Computed values

With PET-OMat-S (machine-learned potential), we obtain for VPt2Pd6 (space group Fmmm) a V/N of 15.0 Å^3/atom.